First-principles data

Formula, Symmetry, Case, Theory, Remark, Result
ZrMo2O8, C2/m, interstitial Mo, the study of a defect in HSE06 (with r2SCAN+rVV10's lattice and size correction), -, deepest defect transition level measured from the nearer of the VBM and CBM (HSE06) 2.16 eV
MgCl6, P-1, (010) surface, r2SCAN+rVV10, -, surface energy per unit area 0.11 J/m2
LaYO₄, Cm, -, DFT-r2SCAN, -, shear modulus G 57 GPa; Young's modulus 152 GPa
CoO₂(1 0 1̄) surface, C2/m, "on: cation, u: Co 4", r2SCAN+U with 4 eV on Co, with the H2O split, adsorption energy E_ads of H₂O on a surface metal or metalloid cation -0.93 eV; relative energy of adsorption ΔEad(CO) − ΔEad(H₂O) at a surface metal or metalloid ion 0.56 eV